DFT results

Rb₄SeSO₆ in No. 156 by PBEsol -> C$_{44}$ 4.58 GPa, highest phonon frequency at q = 0 for the cell used in the calculation 932.0 cm^-1, ν (Hill average) 0.371, polycrystalline P-wave velocity 3.106 km s⁻¹, v$_t$ (polycrystal) 1.406 km s⁻¹, Debye temperature derived from elastic moduli 171.8 K
lithium calcium arsenide LiCaAs in P-6m2, no. 187 by PET-MAD-S 1.6 (machine-learned potential) -> C$_{44}$ 18.41 GPa, ν (Hill average) 0.230, polycrystalline P-wave velocity 5.157 km s⁻¹, v$_t$ (polycrystal) 3.056 km s⁻¹, Debye temperature derived from elastic moduli 363.1 K
Sc$_2$PdAg intermetallic in Fm-3m, no. 225 by PBEsol -> C$_{44}$ 41.98 GPa, ν (Hill average) 0.353, polycrystalline P-wave velocity 4.736 km s⁻¹, v$_t$ (polycrystal) 2.257 km s⁻¹, Debye temperature derived from elastic moduli 286.6 K
Mo2Ti3Mn in R-3m by HSE06 -> C$_{44}$ 85.64 GPa, ν (Hill average) 0.284, polycrystalline P-wave velocity 6.422 km s⁻¹, v$_t$ (polycrystal) 3.528 km s⁻¹, Debye temperature derived from elastic moduli 473.7 K
ordered In$_{0.5}$Al$_{1.5}$NAs in P3m1, no. 156 by PBEsol -> C$_{44}$ 31.78 GPa, ν (Hill average) 0.332, polycrystalline P-wave velocity 5.723 km s⁻¹, v$_t$ (polycrystal) 2.869 km s⁻¹, Debye temperature derived from elastic moduli 370.0 K
wurtzite BP by r2SCAN -> C$_{44}$ 145.2 GPa, ν (Hill average) 0.116, polycrystalline P-wave velocity 11.66 km s⁻¹, v$_t$ (polycrystal) 7.681 km s⁻¹, Debye temperature derived from elastic moduli 1105 K [observed: BP (F-43m): Poisson's ratio = 0.19, Debye temperature = 985 K]
BeCd3S2Te2 in R3m by PBEsol -> C$_{44}$ 14.04 GPa, ν (Hill average) 0.348, polycrystalline P-wave velocity 3.829 km s⁻¹, v$_t$ (polycrystal) 1.849 km s⁻¹, Debye temperature derived from elastic moduli 208.4 K
Sr$_2$SI$_2$ in P-3m1, no. 164 by PET-OMAD-S+D3(BJ) (machine-learned potential) -> C$_{44}$ 10.80 GPa, ν (Hill average) 0.273
vanadium tungsten gallium carbide V$_3$WGa$_2$C$_2$ in P3m1, no. 156 by PET-OMat-S (machine-learned potential) -> C$_{44}$ 141.8 GPa, ν (Hill average) 0.229, polycrystalline P-wave velocity 6.277 km s⁻¹, v$_t$ (polycrystal) 3.722 km s⁻¹, Debye temperature derived from elastic moduli 530.4 K
Al$_4$NP$_3$ in R3m, no. 160 by PET-OMAD-S (machine-learned potential) -> C$_{44}$ 39.72 GPa, ν (Hill average) 0.309, Vickers hardness (empirical model) 6.317 GPa, polycrystalline P-wave velocity 7.759 km s⁻¹, v$_t$ (polycrystal) 4.082 km s⁻¹, Debye temperature derived from elastic moduli 520.9 K
YLuPAsO8 in I-4m2 by PET-OMAD-S (machine-learned potential) -> C$_{44}$ 54.92 GPa, ν (Hill average) 0.308, polycrystalline P-wave velocity 6.161 km s⁻¹, v$_t$ (polycrystal) 3.248 km s⁻¹, Debye temperature derived from elastic moduli 467.6 K
In3Al2P5 in I-4m2 by PET-OMat-S (machine-learned potential) -> C$_{44}$ 48.47 GPa, ν (Hill average) 0.268, Vickers hardness (empirical model) 5.610 GPa, polycrystalline P-wave velocity 5.535 km s⁻¹, v$_t$ (polycrystal) 3.116 km s⁻¹, Debye temperature derived from elastic moduli 357.8 K